bare Co(0001) surface, tricarbonyl(trimethylenemethane)ruthenium adsorbed on a full inhibitor layer of aniline (bound by aniline → C6H6N* + ½ H2; 2.0 per nm²), 1.47 nm² cell, gas at 10 Pa by transition-state theory on optB88-vdW//r2SCAN+rVV10 (remark: not checked against measurements; it binds more strongly between the inhibitors; rates may be too high at low temperature; the inhibitors move aside, over an unknown barrier; with estimated vibrations) => log10 of the equilibrium fractional coverage by the intact molecule at 250 °C, ignoring reactions -9.3
aqueous Si(GeH₃)(OH)₂-GeH₃ + F⁻ reaction (Si–Ge cleavage, SiGe cluster model), 3 further explicit waters, etchant at 1 mol/L, associative path by r2SCAN-D4/SMD//B3LYP-D4 (remark: this method missed its lab check; ωB97M-V's barriers for Ge and SiGe are far above those from measured etch rates) => free energy of activation ΔG_act (25 °C, max. rise from reactants or any prior minimum) 40.8 kJ mol⁻¹, lg(k/s⁻¹) per bond from Eyring theory at 25 °C and c(etchant) = 1 mol/L 5.6
bare Cu(111) surface, reaction [C2H3O2]* + HfCp(NMe2)3 → NMe2* + [C2H3O2]Hf(C5H5)(NMe2)2* (HfCp(NMe2)3 = (cyclopentadienyl)tris(dimethylamido)hafnium) at a full inhibitor layer of acetic acid (bound by AcOH → C2H3O2* + ½ H2; 6.7 per nm²), 1.48 nm² cell, gas at 10 Pa by transition-state theory on rev-vdW-DF2//r2SCAN+rVV10 (remark: not checked against measurements; a surface atom is drawn up, over an unknown barrier; from a constrained structure, not a true saddle; with estimated vibrations) => decadic logarithm of the rate coefficient in s⁻¹ for reaction out of the adsorbed state at 250 °C -11.7
β-Si₃N₄(0001) with 6.0 NH₂/nm² and 6.0 NH/nm², band of the rock of CH2 bonded to C and Si (mixed with the bend of NH bonded to two Si; rock of CH2 bonded to two C; the lower in wavenumber of 2 such; one mode per cell) at the reacting site after the step N-H* + Si(nPr)Cl3 → N-Si(nPr)Cl2* + HCl, 1.5 nm² cell by rev-vdW-DF2 (remark: such values missed their lab check in r2SCAN+rVV10; the product may have lower forms; less sure, as it couples to atoms that were held) => harmonic frequency 676 cm^-1
stack of α-In2Se3-type Ga2Se3 (fourfold side down), α-In2Se3-type Ga2Se3 (fourfold side up) and α-In2Se3-type Ga2Se3 (fourfold side up) (bottom to top) in AbBcA BaCcB CbAaC stacking, sites lettered from the bottom, anions in capitals by HSE06 on r2SCAN+rVV10 geometries (remark: not checked against measurements) => share of the CBM partial charge density in layer 2 from the bottom 4 %, share of the CBM partial charge density in layer 3 from the bottom 96 %
rutile TiO2 with 5 Ge for Ti in 8 formula units, one quasi-random cell, stress-free by GGA-PBEsol (remark: not checked against measurements) => relative energy vs. 0.375 rutile TiO₂ + 0.625 rutile GeO₂ 65.1 meV per formula unit
free pair of neutral silver and gold atoms, lowest electronic state found, spin-unrestricted by scalar-relativistic MP2 (remark: unlike r2SCAN's) => twice the total spin projection (2S_z) at 1.2 Å 0.00
yttrium-doped tetragonal ZrO₂ (space group P42/nmc) with Y on 6.25% of its cation sites and compensating vacancies on 1.56% of its O sites, clamped to the polar phase's (111) plane at +1% biaxial strain, in its own lowest orientation, one quasi-random Zr30Y2O63 cell by LDA (remark: not checked against measurements) => mean electronic dielectric constant 5.47
bare silicon (001) surface with a 2×1 reconstruction, band of the scissor of SiH2 bonded to C and Si (mixed with the antisymmetric deformation of SiH3 bonded to Si; one mode per cell) at the reacting site after the step Si2H6(g) → Si2H5* + H* (at the two atoms of one dimer (bare Si and bare C)), 2.4 nm² cell by GGA-PBEsol (remark: not checked against measurements; the product may have lower forms; rough, from few k-points) => IIR per cell (in-plane, x + y) 0.5 km/mol
BN (F-43m, cubic), boron-site copper, in its lowest form at each charge by HSE (remark: not checked against measurements) => formation energy relative to the unstrained crystal at -1.5% hydrostatic volume strain, charge -2, Fermi energy at the valence band edge 390 meV, formation energy relative to the unstrained crystal at +1.5% hydrostatic volume strain, charge -2, Fermi energy at the valence band edge -382 meV, ΔEf at -2% biaxial strain in the (001) plane, lowest-energy defect orientation, q = -2, EF = E_VBM 584 meV, ΔEf at +2% biaxial strain in the (001) plane, lowest-energy defect orientation, q = -2, EF = E_VBM -1174 meV, formation enthalpy change of the defect in charge state -2 with uniaxial loading along [110] to -1% strain, preferred orientation, Fermi energy at the valence-band edge 94 meV, formation enthalpy change of the defect in charge state -2 with uniaxial loading along [110] to +1% strain, preferred orientation, Fermi energy at the valence-band edge -300 meV
bare Rh(111), O atom (bonded to 3 Rh of the surface) of adsorbed atomic O, coverage 1.01 per nm² by PBEsol ΔSCF on r2SCAN+rVV10 geometries => O 1s binding energy (referenced to the Fermi level, calibrated to one measured line) 530.19 eV
amorphous SiO2 with 4.1 OH per nm², reaction O-H* + Ru(acac)2(CO)2 → O-Ru(acac)(CO)2* + Hacac (Ru(acac)2(CO)2 = bis(acetylacetonato)dicarbonylruthenium) at a full inhibitor layer of bis(dimethylamino)dimethylsilane (bound by SiMe2(NMe2)2 + H* → SiC4H12N* + C2H7N; 2.1 per nm²), 1.45 nm² cell, gas at 10 Pa by transition-state theory on r2SCAN+rVV10 (remark: not checked against measurements; a structure isn't fully relaxed; from a constrained structure, not a true saddle; one patch of a glass that a learned potential made; the slab has a lower form; the top may be a constrained point on the way into the layer; with estimated vibrations) => log10 of the first-order pre-exponential factor for reaction of the adsorbed species in s⁻¹ at 250 °C 11.0, decadic logarithm of the rate coefficient in s⁻¹ for reaction out of the adsorbed state at 250 °C -11.8
free pair of neutral magnesium and titanium atoms, lowest electronic state found, head-on collision, by centre-of-mass energy by scalar-relativistic ωB97M-V (remark: not checked against measurements) => closest-approach distance at 1 eV 2.299 Å, closest-approach distance at 3 eV 1.943 Å, closest-approach distance at 10 eV 1.520 Å, closest-approach distance at 30 eV 1.203 Å, closest-approach distance at 100 eV 0.906 Å, closest-approach distance at 300 eV 0.628 Å
clean Ge(100)-p(2×2) with buckled dimers, etch step CHF3(g) → CHF2 (on 1 Ge) + F (on 1 Ge) (CHF3 breaking its C-F bond), 1.28 nm² cell by r2SCAN+rVV10 (remark: not checked against measurements) => initial-state adsorption energy E_ads (negative values indicate binding) -0.26 eV, E(product) − E(separated reactants) -1.32 eV
single Mn atom on Te-deficient freestanding monolayer 1H-MoTe₂, one Te atom removed from the top surface by rev-vdW-DF2 on r2SCAN+rVV10 geometries (remark: the same calculation in r2SCAN+rVV10 missed its lab check) => maximum binding energy over all sites, relative to the free atom (positive = bound) 3.61 eV, energy at the most stable site relative to an adatom on the pristine sheet -3.04 eV
free pair of neutral sodium and technetium atoms, lowest electronic state found, the interaction energy over the bare nuclei's repulsion by scalar-relativistic r2SCAN (remark: not checked against measurements; r2SCAN's free Tc atom has a configuration that isn't the lowest in CCSD(T)) => screening function at an interatomic distance of 1.4 Å 0.00333, screening function at an interatomic distance of 1.5 Å 0.00239, screening function at an interatomic distance of 1.6 Å 0.00176, screening function at an interatomic distance of 1.8 Å 0.000905, screening function at an interatomic distance of 2 Å 0.000380, screening function at an interatomic distance of 2.2 Å 4.87e-05
Si–O bond scission in aqueous SiF₃-OSi(OH)₃, a molecular model of SiO₂, by H2O with the aid of H₃PO₄, 3 further explicit waters, etchant at 1 mol/L, associative path by ωB97M-V/SMD//B3LYP-D4 (remark: this method missed its lab check; in ωB97M-V/SMD it lies below a neighboring minimum, so is no barrier from that side) => ΔG(TS3, 2 H transfers) vs. separated reactants at 25 °C 18.7 kJ mol⁻¹
gas-phase reaction Ru(dmpd)2 → Ru(dmpd) + dmpd, dmpd: 2,4-dimethylpentadienyl by rev-vdW-DF2//PBE0-D3(BJ) (remark: not checked against measurements) => reaction enthalpy at 298 K 444.0 kJ mol⁻¹
bare Ru(0001), surface Ru atom (bonded to 9 Ru, and to F of the adsorbate; level with the adsorbate-free surface's top heavy atom; one of 3 alike) beside reacted SF4 (split into F3S (on Ru) and F (on Ru)), coverage 0.99 per nm² by r2SCAN ΔSCF on r2SCAN+rVV10 geometries (remark: its lab check passed, but had no case like this; other products may be lower) => Ru 3d5/2 binding energy (referenced to the Fermi level, calibrated to one measured line) 279.73 eV, Ru 3d5/2 relative binding energy (substrate line set to zero) -0.27 eV, initial-state term of ΔEB(Ru 3d5/2) relative to the substrate line -0.19 eV, Ru 3d5/2 core-level shift from the substrate line (final-state part only) -0.08 eV
H-covered 4H-SiC(0001̄) with bilayer steps, apart from the reacting sites, reaction AlCl3(g) → AlCl2* + Cl* (dissociative adsorption; AlCl2 goes to the Si atom and Cl to the C atom) at an atom of a step's edge and a top atom bonded to it (bare Si and bare C), 2.62 nm² cell by transition-state theory on HSE06-D3(BJ)//r2SCAN+rVV10 (remark: r2SCAN+rVV10 missed its lab check on barriers) => log10 of the reaction rate per free site in s⁻¹ from the gas at 1 Torr and 1350 °C 3.4, log10 of the reaction rate per free site in s⁻¹ from the gas at 1 Torr and 1600 °C 3.3, log10 k (s⁻¹) for barrier crossing from the adsorbed state, 1100 °C 2.3, log10 k (s⁻¹) for barrier crossing from the adsorbed state, 1350 °C 4.1, log10 k (s⁻¹) for barrier crossing from the adsorbed state, 1600 °C 5.4
H at an interstitial site in a-In₂O₃, charge -1, with H bonded to In at 1.83 Å, In at 2.23 Å, and 2.67 Å from the nearest O by r²SCAN (remark: a learned potential made the glass; this method's wavenumbers just missed their lab check) => wavenumber of the stiffest harmonic H mode 1419 cm^-1, QTAIM charge of H -0.45 e
H₂* + F* → HF* + H* on Ir(211) by rev-vdW-DF2 (remark: this method missed its lab check; the program warned about an electronic state; the path may rise further; only an estimate, as no saddle converged) => activation energy relative to the separately adsorbed reactants 0.10 eV
reaction Ta((CH3)3CN)(N(CH3)2)3(g) + 2 SiH3N(CH3)2(g) → TaSi2(s) + CH3C(CH2)CH3(g) + 4 CH3NCH2(g) + 2 HCN(g) + 15/2 H2(g) by ωB97M(2) with measured sublimation enthalpies and rev-vdW-DF2's formation energy of the solid (remark: the same calculation in ωB97M-V missed its lab check) => ΔHr at 298 K 8.38 eV
a free-standing (001) film of 6 cation layers cut from tetragonal (P42/nmc) HfO2, indexed on a 3.6 × 3.6 × 5.2 Å cell, with 2 × (O added as a peroxide) on each face per 25 Å² cell by r2SCAN+rVV10 (remark: not checked against measurements; it may have no barrier to the lower form; only metastable; the k-mesh can miss a band edge) => ionisation potential referenced to the higher of the two faces' vacuum levels 7.78 eV, ionization potential (IP) at the face with the lower vacuum level 6.24 eV, electron affinity (E_vac − EC), higher-E_vac face 5.12 eV, EA (lower-vacuum-level face) 3.58 eV, calculated band gap Eg (counting any surface states) 2.7 eV
amorphous InGaZnO4 of low density (4.75 g/cm³), H atom (neighbours In at 1.80 Å (which has 4 O); nearest O at 2.76 and 2.79 Å) at interstitial H (charge -1; as H on metal; nearest metals In at 1.8 Å, Ga at 3.0 Å, Ga at 3.0 Å, In at 3.0 Å and Zn at 3.1 Å) by HSE06 on r2SCAN geometries (remark: such values missed their lab check, which had only other elements; a learned potential made the glass; usually not the lowest form at this charge) => quadrupolar coupling C_Q(²H) 0.048 MHz, ηQ 0.09
B-tantala, interstitial sodium (Naᵢ) by HSE => minimum Na–O interatomic distance in charge state +1 2.06 Å, minimum Na–O interatomic distance in charge state 0 2.06 Å
hydroxylated m-ZrO₂(1̄11) slab carrying 4.5 bridging OH per nm², tetrakis(dimethylamido)molybdenum adsorbed, 1.33 nm² cell, gas at 10 Pa by transition-state theory on HSE06-D3(BJ)//r2SCAN+rVV10 (remark: not checked against measurements; includes a rearrangement of the surface) => log10 of the equilibrium fractional coverage by the intact molecule at 250 °C, ignoring reactions -2.4
H-terminated Si₀.₂₅Ge₀.₇₅(001)-(2×1) apart from the reaction site, reaction Ge2H6(g) → GeH3* + GeH3* (dissociative adsorption) at the two atoms of one dimer (bare Si and bare Si), 2.51 nm² cell by RPBE//r2SCAN+rVV10 (remark: not checked against measurements; one random arrangement of the alloy; other bonds change too; the product isn't quite the equation's) => energy of the product relative to the separated reactants -0.55 eV
gallium(III) phosphide, phosphorus-site germanium (Ge_P) by r2SCAN with HSE06 band edges (remark: this method missed its lab check) => trap level Et − Ev (0/-) 0.26 eV, trap depth Ec − Et (0/-) 2.00 eV [lab value: GaP (F-43m): defect level above the valence band 257 meV (for Ge, acceptor); GaP (zincblende, F-43m): defect level above the valence band 0.265 eV (for Ge, acceptor, P site)]
solid W(acac)(OMe)3O, molecular crystal, space group P21/c, 4 formula units per primitive cell by rev-vdW-DF2 (remark: this method missed its lab check on differences between like compounds; this functional's sublimation energies depend on the pseudopotentials) => E_sub (no ZPE or thermal corrections) 125.6 kJ mol⁻¹, enthalpy of sublimation at 298 K 120.3 kJ mol⁻¹, cohesive energy of the crystal relative to unrelaxed molecules 135.8 kJ mol⁻¹, molecular relaxation energy (gas-phase minimum minus isolated molecule at its crystal geometry) -10.2 kJ mol⁻¹
elementary step N(CH₃)₂* + O* → CH₃NCH₂* + OH* on Mo(110) by RPBE//rev-vdW-DF2 (remark: not checked against measurements) => surface reaction energy ΔE, each adsorbate in its own cell 0.43 eV
pristine α-Al₂O₃(0001), C atom (in C2H5; bonded to 2 H and C, and to Al of the surface; one of 2 alike) of reacted AlEt3 (split into C2H5Al (on O) and 2 × C2H5 (on Al)), coverage 0.73 per nm² by r2SCAN on r2SCAN+rVV10 geometries (remark: other products may be lower) => ground-state Bader charge of C -0.63 e, Bader charge on core-ionised C, counting the hole's positive charge -1.31 e, core-hole-induced increase in the adsorbate's Bader electron count (overestimates CT) 0.17, full span of initial-state C 1s XPS shifts within the set of like atoms (highest − lowest) 0.10 eV